Simulation summary

Sr3Mg2Al4 (C2/m, #12)
functional: DFT-PBEsol
electronic DOS in a window of about ±0.2 eV centered on the Fermi energy: 0.588 states/eV per atom